DFT results

Task: estimate the transition-state theory on r2SCAN+rVV10 result for the reaction C5H14NSi* → CH2* + C4H12NSi* at a full inhibitor layer of (dimethylamino)trimethylsilane (bound by SiMe3(NMe2) → SiC5H14N* + ½ H2; 2.0 per nm²) on bare molybdenum(110) (1.54 nm² supercell) (remark: this method missed its lab check on layers' densities and losses; the products may lie far above their lowest places; with estimated vibrations).
Answer: log10 kr (reverse reaction, kr in s⁻¹) at 250 °C 7.1

Q: What does transition-state theory on r2SCAN+rVV10 give for the reaction [C2H5O]* + MoCl5 → Cl* + [C2H5O]MoCl4 at a full inhibitor layer of ethanol (bound by EtOH + OH* → C2H5O* + H2O; 4.5 per nm²) on hydroxylated monoclinic ZrO2(-111), with 4.5 bridging OH per nm² (1.33 nm² cell, gas at 10 Pa) (remark: not checked against measurements; from a constrained structure, not a true saddle; in the adsorbed product the ligand only bridges to the surface; the top may be a constrained point on the way into the layer; with estimated vibrations)?
A: The log10 kr (reverse reaction, kr in s⁻¹) at 400 °C is 1.3.

Q: What does transition-state theory on optB88-vdW//r2SCAN+rVV10 give for the reaction [C2H5S]* + Ru(tmm)(CO)3 → [C2H5S]Ru(tmm)(CO)2* + CO (Ru(tmm)(CO)3 = tricarbonyl(trimethylenemethane)ruthenium) at a full inhibitor layer of diethyl disulfide (bound by Et2S2 → 2 C2H5S*; 2.8 per nm²) on TiN (100), bare (1.78 nm² supercell, gas pressure 10 Pa) (remark: not checked against measurements; a higher saddle may lie on the way; from a constrained structure, not a true saddle; other bonds change too; with estimated vibrations)?
A: The log10 kr (reverse reaction, kr in s⁻¹) at 250 °C is 5.9.

Task: estimate the transition-state theory on r2SCAN+rVV10 result for the reaction W(CO)6 → W(CO)5* + CO* at a full inhibitor layer of aniline (bound by aniline → C6H6N* + ½ H2; 2.7 per nm²), less one molecule per cell, on bare tungsten(110) (1.48 nm² supercell, gas pressure 10 Pa) (remark: not checked against measurements; from a constrained structure, not a true saddle; other bonds change too; the top may be a constrained point on the way into the layer; with estimated vibrations).
Answer: log10 kr (reverse reaction, kr in s⁻¹) at 250 °C -23.2

Q: What does transition-state theory on rev-vdW-DF2//r2SCAN+rVV10 give for the reaction O-H* + MoF6 → O-MoF5* + HF (with that O pulled off the surface) on hydroxylated monoclinic HfO2(-111), with 2.3 terminal OH and 2.3 bridging OH per nm² (1.31 nm² cell, gas at 10 Pa) (remark: this method missed its lab check on sticking probabilities; a lower path may exist; with estimated vibrations)?
A: The log10 kr (reverse reaction, kr in s⁻¹) at 250 °C is 9.8 and the log10 of the reactive sticking probability at 250 °C is 0.0.

Q: What does transition-state theory on rev-vdW-DF2//r2SCAN+rVV10 give for the reaction Si-H* + MoOCl4 → Si-MoOCl3* + HCl on H-passivated Si(110) with a single H bonded to every outermost Si atom (1.25 nm² supercell, gas pressure 10 Pa) (remark: this method missed its lab check on sticking probabilities; a lower path may exist; a spin crossing wasn't calculated; its electronic state is in doubt)?
A: The log10 kr (reverse reaction, kr in s⁻¹) at 250 °C is 9.1 and the log10 of the reactive sticking probability at 250 °C is -11.1.

Task: estimate the transition-state theory on r2SCAN+rVV10 result for the reaction C5H9O2* → C5H9O* + O* at a full inhibitor layer of pivalic acid (bound by tBuCOOH → C5H9O2* + ½ H2; 3.4 per nm²) on bare copper(111) (1.48 nm² supercell) (remark: this method missed its lab check on layers' densities and losses; other bonds change too; the products may lie far above their lowest places; with estimated vibrations).
Answer: log10 kr (reverse reaction, kr in s⁻¹) at 250 °C 10.0

Task: estimate the transition-state theory on rev-vdW-DF2//r2SCAN+rVV10 result for the reaction HfCl4 → HfCl3* + Cl* at a full inhibitor layer of (dimethylamino)dimethyl(octyl)silane (bound by SiMe2(nOct)(NMe2) → SiC12H28N* + ½ H2; 1.9 per nm²), less one molecule per cell, on bare ruthenium(0001) (1.57 nm² supercell, gas pressure 10 Pa) (remark: not checked against measurements; from a constrained structure, not a true saddle; the inhibitors move aside, over an unknown barrier; the rate leaves out the wait in a deeper state, so may be far too fast; the reference layer relaxed to a lower form; the top may be a constrained point on the way into the layer; with estimated vibrations).
Answer: log10 kr (reverse reaction, kr in s⁻¹) at 250 °C -4.3 and log10 of the reactive sticking probability at 250 °C -0.1

Q: What does transition-state theory on rev-vdW-DF2//r2SCAN+rVV10 give for the reaction [C4H9S]* + MoCl5 → Cl* + [C4H9S]MoCl4 at a full inhibitor layer of butanethiol (bound by BuSH + OH* → C4H9S* + H2O; 5.8 per nm²) on (0001) facet of hexagonal La2O3 bearing 10.0 hydroxyl (OH) groups per square nanometer (1.20 nm² supercell, gas pressure 10 Pa) (remark: not checked against measurements; a higher saddle may lie on the way; an unconfirmed saddle; other bonds change too; the slab has a lower form; the surface has many forms, and lower ones may exist; with estimated vibrations)?
A: The log10 kr (reverse reaction, kr in s⁻¹) at 400 °C is -20.3.